Computed values

melilite-type ZnCa2Ge2O7(101) slab | r2SCAN meta-GGA | surface formation energy: 0.85 J/m²
dipalladium silicide (Pd2Si) (space group I4/mmm) | r2SCAN meta-GGA | rms Fermi velocity: 9.34 10⁵ m/s | plasma frequency for light polarized along a: 6.22 eV | b-axis plasma frequency: 6.22 eV | plasma frequency along the c axis: 8.59 eV
C2Cl4F2 (space group C2/m) | HSE06 hybrid DFT | calculated minimum direct energy gap: 6.69 eV
TiSrN2 (space group P4/nmm) | r2SCAN+rVV10 | theoretical density: 4.72 g cm⁻³ | ΔE vs. competing phases: -130 meV/atom | E_coh: 5.79 eV per atom
tetragonal niobyl phosphate | r2SCAN meta-GGA | E_form: -2.69 eV per atom
Zn4TeSe3 (space group R3m) | HSEsol | ε∞: 6.53 | lowest zone-center optical phonon frequency: 39 1/cm | wavenumber of the highest vibrational mode at the Brillouin zone center with TO–LO splitting: 250 1/cm
AlTa (space group Cmmm) | G₀W₀@r2SCAN | G0W0 quasiparticle lifetime of electrons 2 eV above the Fermi level: 9.5 fs | single-shot GW inelastic MFP of excited electrons at 2 eV: 7.2 nm | single-shot GW inelastic MFP of excited electrons at 5 eV: 1.6 nm | G0W0 hole lifetime at 2 eV: 7.4 fs | hole λ_inel (2 eV, G₀W₀): 3.5 nm
Nb2AcCsO7 (space group P4/mmm) | r2SCAN meta-GGA | average volume per atom: 16.0 Å^3/atom
Na2CrF4 (space group P21/c) | r2SCAN+U | shear modulus: 24 GPa | E: 61 GPa
rutile SnO2 (space group P42/mnm), (110) surface | r2SCAN+rVV10 | surface formation energy: 1.57 J/m²
ZnCuAgGeTe4 (space group I-4) | r2SCAN+rVV10 | theoretical density: 6.00 g cm⁻³ | ΔE vs. competing phases: 25 meV/atom | E_coh: 3.06 eV per atom
Ni3Hf3Sb4(110) slab (space group I-43d), no spin | r2SCAN meta-GGA (remark: may be polar) | surface formation energy: 1.45 J/m²